Compound; System; Method; Remark; Dopant segregation energy with respect to the film centre (negative if favourable) [eV per N]
free-standing (001) slab of polar orthorhombic (Pca21) ZrO2 with 6 cation layers; polar axis c, 1×2 cell, with 2 × (OH⁻ added on the positive face and H⁺ added on the negative face), doped with 2 N for O and 1 O vacancy per 53 Å² cell, dopants in the outermost cation layer at the polarization's positive face; r2SCAN on r2SCAN+rVV10 geometries; "the same calculation in r2SCAN+rVV10 missed its lab check; includes a lasting rearrangement of the host; the doped film is only metastable with the dopants in the middle"; -1.026
free-standing (001) slab of polar orthorhombic (Pca21) HfO2 with 6 cation layers; polar axis c, 1×2 cell, with 2 × (OH⁻ added on the positive face and H⁺ added on the negative face), doped with 1 N for O and 1 F for O per 52 Å² cell, dopants in the outermost cation layer at the polarization's negative face; r2SCAN on r2SCAN+rVV10 geometries; the same calculation in r2SCAN+rVV10 missed its lab check; -1.656